- trigonal MoNb2P4Ta (P3m1, no. 156): optB86b-vdW average volume per atom 15 Å3/atom